First-principles data

With r2SCAN with HSE06 band edges, we obtain for Be3Mg on amorphous HfO2 (remark: a learned potential made the glass; doubtful) a hole barrier of 4.547 eV.
Calculations on a Fe$_{3}$Al electrode on amorphous Al$_{2}$O$_{3}$ with r2SCAN with HSE06 band edges (remark: a learned potential made the glass; doubtful) yield a hole barrier of 4.281 eV.